Computed values

Formula; Case; Method; Remark; Net Rh growth per cycle (200 °C) [atoms/nm²]; Net Rh growth per cycle (300 °C) [atoms/nm²]
thermal ALD cycle RhCp(CO)2/purge/O2/purge for Rh growth on Rh(100); doses: 10 Pa for 2 s then 100 Pa for 10 s, with 5 s purges; a mean-field microkinetic model on RPBE//rev-vdW-DF2 (worse than guessing on published processes); "this model missed its lab check; the precursor already loosens a ligand as it lands; the model has no sink for the precursor's carbon, so any that stays limits growth; saturation is unsure, as dense layers rebuild the surface; self-limited growth"; 3.2; 2.8